formula; space group; system; theory; remark; result
Ga5Ir2Ba; Immm; +4.5% shear strain between [001] and [100]; HSE06; -; density of states within about 0.2 eV of the Fermi energy 0.356 states/eV per atom
VCo3; Pm-3m; +0.8% biaxial strain in the (001) plane; TM; -; "density of states within about 0.2 eV of the Fermi energy 0.718 states/eV per atom; Fermi-surface average of vF 2.896 10⁵ m/s; energy relative to the unstrained structure 2.010 meV atom⁻¹; mean biaxial stress (tension positive) 3.693 GPa"
Fe2Sr2CP2; C2/m; -; revTPSS; -; density of states within about 0.2 eV of the Fermi energy 0.558 states/eV per atom
barium hexafluororhodate(IV); R-3m; -; SOGGA; -; "density of states within about 0.2 eV of the Fermi energy 0.881 states/eV per atom; spin polarisation in the vicinity of the Fermi level -97.34 %; maximum local spin moment 0.663 Bohr magnetons"
Ag7Ge; Fm-3m; -; r2SCAN; -; density of states within about 0.2 eV of the Fermi energy 0.260 states/eV per atom
ZnTi4SiC2; P-6m2; -; r2SCAN; -; density of states within about 0.2 eV of the Fermi energy 0.433 states/eV per atom
AlCoFe2Sc2; C2/m; +2% biaxial strain in the (100) plane, other dimensions held; r2SCAN; -; "density of states within about 0.2 eV of the Fermi energy 0.635 states/eV per atom; spin polarisation in the vicinity of the Fermi level -9.81 %; maximum local spin moment 2.301 Bohr magnetons"
cerium fluorosulfide; P63/mmc; -; PBEsol; doubtful; density of states within about 0.2 eV of the Fermi energy 3.595 states/eV per atom